First-principles data

Ga4TeSeS2, sheet, -0.75% uniaxial strain along a shortest lattice vector | DFT-PBEsol (remark: doubtful) | ionization potential 5.48 eV
HgPt<sub>3</sub>Mg<sub>4</sub> (space group P4/mmm, #123) | DFT (LDA) | density of electronic states g(E) within roughly 0.2 eV on either side of the Fermi level 0.297 states/eV per atom
cubic perovskite TaNaO<sub>3</sub> | HSE06@PBE | theoretical direct band gap 4.858 eV; vs experiment: TaNaO3 (perovskite, Pnma): band gap 4.0 eV (approximate)
Cu<sub>2</sub>ScLuO<sub>2</sub>Se<sub>2</sub> (space group P4mm, #99) | mBJ (remark: doubtful) | m<sub>h</sub>* (harmonic average over directions) 0.844 m₀
Ni<sub>4</sub>Au<sub>3</sub> (space group C2/m, #12) | PET-OMat-S (machine-learned potential) | compression modulus 168 GPa
Mn<sub>2</sub>BaPSb (space group I4mm, #107), AFM, alternating (001) planes | DFT-PBEsol | theoretical E<sub>gap</sub> 0.00 eV
Cu<sub>3</sub>V (space group P4/mmm, #123) | DFT-HSE06 | theoretical E<sub>gap</sub> 0.00 eV
ZrFe<sub>4</sub>Hf (space group F-43m, #216), -2% uniaxial deformation along [001] | PET-OMat-S (machine-learned potential) | E<sub>strained</sub> − E<sub>unstrained</sub> 2.537 meV/atom | axial stress under uniaxial loading (tensile positive) -2.834 GPa
HgSn<sub>3</sub>Pb<sub>2</sub>Te<sub>6</sub> (space group C2/m, #12), -2.4% uniaxial deformation along [010] | DFT-r2SCAN | volume per atom 32.3 Å³ per atom
La3Al15Zr5O37 (space group Cc), on the lattice of La3Al15Ti5O37 | SCAN+rVV10 (remark: doubtful: the cells may differ in a second way, such as a distortion that only some of them made, so their differences needn't come from the stated change) | theoretical E<sub>gap</sub> 4.24 eV
Y<sub>2</sub>BaO<sub>2</sub> (space group I4/mmm, #139) | SevenNet-l3i5 (machine-learned potential) (remark: doubtful: it relaxed to a cell whose proportions differ from the given one's by over 8%; without LO-TO splitting) | highest Γ-point phonon frequency 431 cm⁻¹
WV<sub>3</sub>CN<sub>2</sub> (space group Imm2, #44), (010) biaxial strain, ε = -2.4% | DFT-r2SCAN | a-axis lattice constant 4.003 Å | lattice constant b 4.181 Å | cell parameter along the c axis 8.012 Å | theoretical density 9.330 g/cm^3 | average nearest-neighbour interatomic distance 1.986 Å | minimum first-shell coordination distance d<sub>min</sub> of N 1.969 Å
TaRuFeAl (space group F-43m) | r²SCAN+rVV10 | ΔH<sub>f</sub> -0.53 eV/atom
Mo<sub>5</sub>Nb<sub>3</sub> (space group P4/mmm, #123) | DFT-HSE06 | theoretical E<sub>gap</sub> 0.00 eV
PdRuP (space group F-43m, #216) | PET-OMat-S (machine-learned potential) | lowest optical phonon frequency at Γ (imaginary shown as negative) 224.2 cm⁻¹
GaIn<sub>5</sub>As<sub>2</sub>Sb<sub>4</sub> (space group Pm, #6), +1% uniaxial deformation along [010], cell otherwise fixed | DFT-HSE06 | theoretical E<sub>gap</sub> 0.00 eV
Sn<sub>2</sub>SSe, atomically thin sheet, both in-plane lattice constants changed by +0.75% | PBE0@PBE | theoretical direct band gap 1.931 eV
CuInTe2 (space group Pmn21) | DFT-HSE06 (remark: doubtful: it includes the strain energy of another functional's geometry) | relative energy E<sub>rel</sub> (reference: I-42d structure) 55.16 meV/atom
Al<sub>2</sub>Ir (space group Fm-3m, #225), +2% uniaxial deformation along [111] | DFT-PBEsol | volume per atom 16.8 Å³ per atom
CuGeSiP<sub>3</sub> (space group Cm, #8) | DFT-PBEsol | ΔH<sub>f</sub> -0.12 eV/atom
CsHI<sub>2</sub> (space group I4/mcm, #140) | DFT-PBEsol | lowest optical phonon frequency at Γ (imaginary shown as negative) 18.74 cm⁻¹ | average ε<sub>∞</sub> 3.403 | isotropically averaged refractive index n(λ → ∞) 1.845 | birefringence n<sub>∥</sub> − n<sub>⊥</sub> relative to the optic axis -0.250
Ni<sub>7</sub>Ir (space group Fm-3m, #225), +3% uniaxial deformation along [001] | DFT-r2SCAN | net magnetic moment μ 0.73 Bohr magnetons per atom
PbMn<sub>3</sub>Ge<sub>2</sub> (space group P6/mmm, #191) | HSE03 | density of electronic states g(E) within roughly 0.2 eV on either side of the Fermi level 0.536 states/eV per atom | spin polarization around the Fermi energy -15.26 % | maximum atom-resolved spin moment 3.325 μ_B
SnNiMn (space group Cmcm, #63) | DFT-HSE06 | net magnetic moment μ 1.44 Bohr magnetons per atom